Simulation summary

cyclo[CCCHCCH(O)CH] adsorbed on Ir(100)
functional: rev-vdW-DF2
d_min(O–Ir), adsorbate O to surface Ir: 1.97 Å
d_min(C–Ir), adsorbate C to surface Ir: 2.07 Å
intramolecular O–C bond length of the adsorbed species: 1.41 Å
maximum C–C bond distance in the adsorbate: 1.56 Å